DFT results

formula, symmetry, theory, result
tetragonal PbTiO3, P4mm, GW (G0W0@LDA), calculated band gap E_g 3.5 eV
CuNiO4V, Cmcm, PBE+U, largest atomic spin magnetic moment 1.790 μ_B